{"formula": "the aqueous equilibrium [MoO3(OH)]⁻ ⇌ [MoO4]²⁻ + H⁺", "xc": "PBE0-D3(BJ)/SMD//B3LYP-D4 with 12 explicit outer waters", "remark": "the same calculation in ωB97M-V/SMD missed its lab check; the method's mean absolute error on like measurements is 2.2 log units", "pKa (25 °C)": 4.1}